Computed values

P63/mmc Ti2AlN(0001) on P-4m2 InGaP2(100) [zincblende (110)] | r²SCAN+rVV10 (remark: this method failed a lab check: work of separation) | ideal work of separation (W_sep): 3.18 J/m^2
Li(110) on ZrN(001) (rock salt structure) | r²SCAN+rVV10 | separation work: 1.60 J/m^2 | work of adhesion (limited to the metal's work of cohesion): 1.10 J/m^2 | equilibrium contact angle: 0 ° | interface spacing: 2.29 Å
AlB2-type YSi2(10-10)/orthorhombic Bi2TeO6(111) interface | r²SCAN+rVV10 (remark: this method failed a lab check: work of separation) | ideal work of separation (W_sep): 2.30 J/m^2
fcc Ag(111)/orthorhombic BiVO4(001) interface | r²SCAN+rVV10 (remark: this method failed a lab check: work of separation) | ideal work of separation (W_sep): 0.69 J/m^2